First-principles data

With rev-vdW-DF2//r2SCAN+rVV10, we obtain for the (111) surface of CoSi2, terminated by a Si-Co-Si trilayer and initially bare, after adsorbing 0.9 N per square nanometre (1.10 nm² cell) (remark: a rebuilt layer, which a real surface needn't reach; r2SCAN+rVV10's magnetism here may be an artefact) a vacuum level relative to the Fermi level of 5.03 eV and a work-function difference, modified minus unmodified surface of -0.27 eV.

Calculations on initially bare Mo(211), after adsorbing 12.4 S per nm² (0.97 nm² cell) with r2SCAN+rVV10 (remark: a rebuilt layer, which a real surface needn't reach; r2SCAN+rVV10's magnetism here may be an artefact; this method missed its lab check on level shifts) yield a vacuum level relative to the Fermi level of 5.19 eV and a work-function difference, modified minus unmodified surface of 0.99 eV.

Calculations on the Au(100) surface carrying 3.0 adsorbed hydrogen atoms per nm², with no termination before adsorption (1.34 nm² cell) with RPBE//r2SCAN+rVV10 (remark: r2SCAN+rVV10 missed its lab check on level shifts) yield a vacuum level relative to the Fermi level of 4.88 eV and a work-function difference, modified minus unmodified surface of 0.03 eV.

With PBEsol on rescaled r2SCAN geometries, we obtain for a free-standing wire, 1.28 nm across and running along [110], of HfN (hafnium(III) nitride) (space group Fm-3m) (36 atoms per repeat, as Hf18N18) (remark: this method missed its lab check on elements' work functions) a workfunction ϕ of 3.71 eV.

Calculations on a free-standing (100) nanofilm (thickness 1.76 nm) of TaN (tantalum(III) nitride) (space group Fm-3m) (8 atomic layers) with DFT-r2SCAN (remark: this method missed its lab check on elements' work functions) yield a workfunction ϕ of 3.04 eV.

With rev-vdW-DF2, we obtain for EtCp-covered Ir(100) (1.86 nm² cell) a work function of the adsorbate-covered surface at 0.5 per nm² of 5.09 eV, an average Bader charge per adsorbate at a coverage of 0.5 nm⁻² of -0.08 e, a work function of the adsorbate-covered surface at 1.1 per nm² of 4.61 eV, an average Bader charge per adsorbate at a coverage of 1.1 nm⁻² of -0.16 e, a work function of the adsorbate-covered surface at 1.6 per nm² of 4.22 eV and an average Bader charge per adsorbate at a coverage of 1.6 nm⁻² of -0.20 e.

With rev-vdW-DF2, we obtain for an adlayer of RhCp on Rh(100) (1.82 nm² cell) a work function of the adsorbate-covered surface at 5.5 per nm² of 4.06 eV and an average Bader charge per adsorbate at a coverage of 5.5 nm⁻² of -0.09 e.

Calculations on a free-standing (11-20) nanofilm (thickness 0.2 nm) of Al3Cu2 (space group P-3m1) (1 atomic layer) with PBEsol on rescaled r2SCAN geometries (remark: this method missed its lab check on elements' work functions) yield a workfunction ϕ of 4.39 eV.

With RPBE on rescaled r2SCAN geometries, we obtain for a free-standing (100) nanofilm (thickness 0.84 nm) of PdSi (palladium monosilicide) (space group Pnma) (12 atomic layers, both faces Si-terminated and cut 0.97 Å above the next Pd layer) (remark: this method missed its lab check on elements' work functions) a workfunction ϕ of 4.70 eV.

With DFT-r2SCAN, we obtain for a free-standing wire, 0.92 nm across and running along [001], of HfSi2 (hafnium disilicide) (space group Cmcm) (15 atoms per repeat, as Hf5Si10) (remark: this method missed its lab check on elements' work functions; partly reconstructed from the ideal cut; magnetic here, unlike the bulk, perhaps spuriously) a workfunction ϕ of 4.37 eV.

Calculations on a free-standing 2.34 nm thick (110) film of AuAl2 (space group Fm-3m) (11 atomic layers) with PBEsol on rescaled r2SCAN geometries (remark: this method missed its lab check on elements' work functions) yield a workfunction ϕ of 4.61 eV.

Calculations on a free-standing 0.82 nm diameter [10-10] nanowire of Ta2N (space group P-3m1) (21 atoms per repeat, as Ta14N7) with PBEsol on rescaled r2SCAN geometries (remark: this method missed its lab check on elements' work functions) yield a workfunction ϕ of 3.89 eV.

With PBEsol on rescaled r2SCAN geometries, we obtain for a free-standing (110) nanofilm (thickness 4.06 nm) of AlSc (space group Pm-3m) (17 atomic layers) (remark: this method missed its lab check on elements' work functions) a workfunction ϕ of 3.73 eV.

With PBEsol on rescaled r2SCAN geometries, we obtain for a free-standing wire, 0.84 nm across and running along [110], of Ta2Si (ditantalum silicide) (space group I4/mcm) (30 atoms per repeat, as Ta20Si10) (remark: this method missed its lab check on elements' work functions; partly reconstructed from the ideal cut) a workfunction ϕ of 4.04 eV.

With RPBE on rescaled r2SCAN geometries, we obtain for a free-standing wire, 0.42 nm across and running along [100], of ZrSi2 (zirconium disilicide) (space group Cmcm) (3 atoms per repeat, as ZrSi2) (remark: this method missed its lab check on elements' work functions) a workfunction ϕ of 3.86 eV.

With rev-vdW-DF2//r2SCAN+rVV10, we obtain for the ZrN(100) surface carrying 2.4 adsorbed chlorine atoms per nm², with no adsorbates beforehand (0.84 nm² cell) a vacuum level relative to the Fermi level of 4.76 eV and a work-function difference, modified minus unmodified surface of 2.03 eV.